isolated slab with 7 metal-atom layers built from bulk ferroelectric Pca21 Hf₀.₅Zr₀.₅O₂ in the (001) orientation, polar axis c, Hf and Zr in alternate planes, bare, faces named by its polarization as cut; r2SCAN+rVV10 (remark: this method missed its lab check; the film left that phase as it relaxed, and what it became depends on the search); bulk-referenced out-of-plane strain between cation planes 1 and 2 (labeled from the face with positive bound polarization charge) 5.0 %; bulk-referenced out-of-plane strain between cation planes 2 and 3 (labeled from the face with positive bound polarization charge) 3.8 %; bulk-referenced out-of-plane strain between cation planes 3 and 4 (labeled from the face with positive bound polarization charge) 3.8 %; bulk-referenced out-of-plane strain between cation planes 4 and 5 (labeled from the face with positive bound polarization charge) 3.3 %; bulk-referenced out-of-plane strain between cation planes 5 and 6 (labeled from the face with positive bound polarization charge) 4.2 %